Task: estimate the DFT-HSE06 result for CsMgBr₃ [P6₃/mmc].
Answer: atomic volume 34.2 A^3/atom